DFT-PBEsol gives a nearest-neighbor V$_{\mathrm{Co}}$–Mo$_{\mathrm{i}}$ pair in cubic CoSi$_2$ (Fm$\bar{3}$m, #225) (in a hole beside the vacant site) (remark: not checked against measurements) a formation energy relative to that of off-center Mo on Co's site of -0.45 eV, a relative formation energy of Mo (most stable site = 0) under extreme Co-rich conditions, at which a native defect forms at no energy cost of 1.18 eV, a relative formation energy of Mo (most stable site = 0) under extreme Si-rich conditions, at which a native defect forms at no energy cost of 0.32 eV and a defect formation energy relative to the lowest-energy Mo site, with chemical potentials halfway between their extremes of 0.75 eV.

HSE06//r2SCAN+rVV10 gives the removal of one surface atom as H2O(g) on initially bare monoclinic HfO2(-111), after adsorbing 10.7 HBr per nm² (1.31 nm² cell) (remark: not checked against measurements; a rebuilt layer, which a real surface needn't reach; an upper bound) a removal energy at the easiest site found, with any ligands taken from the surface of 1.01 eV.

DFT-HSE06 predicts that Mn$_{\mathrm{Hf}}$ in zircon-type HfSiO$_4$ (charge 0, spin 3/2, about C2v symmetry, nucleus: Si with 4 O at 1.60 to 1.64 Å, 2.66 Å from the atom with the most spin) (remark: the isotropic part lacks core polarization) has an isotropic ²⁹Si hyperfine parameter A$_{iso}$ of -5.62 MHz and a ²⁹Si anisotropic hyperfine parameter b (with A∥ = a + 2b) of -1.05 MHz.

transition-state theory with Eckart tunneling on PW6B95-D3(BJ)//ωB97X-D3(BJ) predicts that the gas-phase abstraction Cu(iPr-amd) + O → Cu(CH$_3$CH(CH$_2$)NC(CH$_3$)NCH(CH$_3$)CH$_3$) + OH (iPr-amd: N,N'-diisopropylacetamidinate) (remark: not checked against measurements; in ωB97M-V at 300 °C it's limited by collisions, so only an upper bound; overstated, as the saddle lies below the reactants; the pair may be trapped as a complex) has a log10 of the high-pressure-limit rate constant (cm³ molecule⁻¹ s⁻¹) at 100 °C of -9.2, a log10 of the high-pressure-limit rate constant (cm³ molecule⁻¹ s⁻¹) at 200 °C of -9.2, a log10 of the high-pressure-limit rate constant (cm³ molecule⁻¹ s⁻¹) at 300 °C of -9.1 and a log10 of the high-pressure-limit rate constant (cm³ molecule⁻¹ s⁻¹) at 400 °C of -9.1.